Calculations on Fe substituting for Mo (next to 5 S and 1 Te) in W2Mo2S7Te (space group Pm) (1 in 4) with r2SCAN+D3(BJ) yield a substitution energy E_sub of 2.87 eV. Calculations on the BiNa2Cs (10-10) surface (space group P-3m1, No. 164) (9.7 Å thick film) with HSE06 yield an ionisation energy of 1.96 eV. Calculations on a neutral S vacancy (next to 2 Hf and 1 Ti) in HfTiS4 (space group P21/m) (36-atom cell, from the pure elements) with N12 (remark: doubtful: it includes the strain energy of another functional's geometry) yield a formation energy E_f of 1.93 eV. Calculations on C incorporated on the N sublattice (C_N) (next to 1 Al and 3 Ga) in AlGa3N4 (space group Pmm2, No. 25) (substitution level 1/16) with r2SCAN yield a M_tot per cell of 1 μB and a maximum local spin moment of 0.410 μB. Calculations on Ge substituting for Al (site 4 of 6) in IrPtNi4Al6 (space group P1) (1 in 18) with r2SCAN yield a D(E) averaged from about 0.4 eV below to about 0.4 eV above EF of 0.363 states/eV per atom. Calculations on a neutral Sb vacancy (8-fold site) in Rb6AlSb3 (space group P21/m) (40-atom cell) with LDA (remark: doubtful: the moment doesn't fit the electron count, so bands are partly filled on this k-mesh) yield a calculated largest gap near EF of 0.579 eV and a calculated HOMO-LUMO gap of 0.000 eV. With r2SCAN, we obtain for a neutral vacancy on the Sb sublattice (V_Sb) in a sheet of SbTeCl (periodic cell with 36 atoms) (remark: doubtful) an electron affinity of 5.12 eV. With HISS, we obtain for the In2AgBa2 (010) surface (space group C2/m, No. 12) (7.8 Å thick film) (remark: doubtful: it includes the strain energy of another functional's geometry) a γ_surf of 0.55 J m-2.